Calculated properties

Formula	System	Theory	Remark	Result
gas-phase oxidative addition Ru(CH3)Cp(CO) + CH3CH2I → Ru(C2H5)(CH3)CpI(CO)	-	ωB97M-V//ωB97X-D3(BJ)	this method missed its lab check on transition metals' reaction enthalpies	ΔHr(T = 298 K) -97.2 kJ/mol; reaction Gibbs energy ΔrG at 100 °C and 1 bar -20.1 kJ/mol; reaction Gibbs energy ΔrG at 200 °C and 1 bar 0.5 kJ/mol; reaction Gibbs energy ΔrG at 300 °C and 1 bar 20.9 kJ/mol; reaction Gibbs energy ΔrG at 400 °C and 1 bar 41.2 kJ/mol
the gas-phase protolysis TaF5 + CH3SH → Ta(CH3S)F4 + HF	-	ωB97M-V//ωB97X-D3(BJ)	this method missed its lab check on transition metals' reaction enthalpies	ΔHr(T = 298 K) 66.7 kJ/mol; reaction Gibbs energy ΔrG at 100 °C and 1 bar 71.4 kJ/mol; reaction Gibbs energy ΔrG at 200 °C and 1 bar 72.8 kJ/mol; reaction Gibbs energy ΔrG at 300 °C and 1 bar 74.1 kJ/mol; reaction Gibbs energy ΔrG at 400 °C and 1 bar 75.3 kJ/mol
gas-phase reaction MoCp2 + Si(OH)(NH2)3 → MoH(OSi(NH2)3)Cp2	second reactant: a molecular model of a silanol on nitride; surface modeled: silicon nitride	PW6B95-D3(BJ)//ωB97X-D3(BJ)	not checked against measurements	ΔHr(T = 298 K) -98.2 kJ/mol
gas-phase abstraction Sc(Me-amd)3 + CH3 → Sc(CH3NC(CH3)NCH2)(Me-amd)2 + CH4	Me-amd: N,N'-dimethylacetamidinate	ωB97M-V//ωB97X-D3(BJ)	this method missed its lab check on transition metals' reaction enthalpies	ΔHr(T = 298 K) -81.9 kJ/mol; reaction Gibbs energy ΔrG at 100 °C and 1 bar -80.7 kJ/mol; reaction Gibbs energy ΔrG at 200 °C and 1 bar -80.7 kJ/mol; reaction Gibbs energy ΔrG at 300 °C and 1 bar -80.8 kJ/mol; reaction Gibbs energy ΔrG at 400 °C and 1 bar -80.9 kJ/mol
gas-phase H2S activation by NiCl2 through oxidative addition to yield NiH(SH)Cl2	-	PBE0-D3(BJ)//ωB97X-D3(BJ)	the same calculation in ωB97M-V missed its lab check on transition metals' reaction enthalpies; spin-contaminated; a species has a lower, rearranged form	ΔHr(T = 298 K) 164.9 kJ/mol
homogeneous gas reaction in which SiHF3 and BH3 swap ligands to yield SiH2F2 and BH2F	-	CCSD(T)//ωB97X-D3(BJ)	not checked against measurements	ΔHr(T = 298 K) 14.5 kJ/mol
the gas-phase protolysis In(CH3)3 + HN(CH3)2 → In(N(CH3)2)(CH3)2 + CH4	-	r2SCAN-D4//ωB97X-D3(BJ)	-	ΔHr(T = 298 K) -52.8 kJ/mol
the gas-phase oxidative addition CuCp + CH4 → CuH(CH3)Cp	-	PW6B95-D3(BJ)//ωB97X-D3(BJ)	the same calculation in ωB97M-V missed its lab check on transition metals' reaction enthalpies; a species has a lower, rearranged form; a species is a high-lying triplet, not what would really form	ΔHr(T = 298 K) 245.9 kJ/mol